Calculations on hexagonal Ti₂AlC (0001) on cubic ZnGa₂O₄ (111) with r²SCAN+rVV10 (remark: this method failed a lab check: work of separation) yield an interfacial work of separation of 3.54 J/m^2. Calculations on Fm-3m CaTe(100) on P21/m TiS3(001) with r²SCAN+rVV10 yield an interfacial work of separation of 0.328 J/m^2, a shortest distance across the interface of 3.22 Å and an interfacial dipole of -0.165 eV.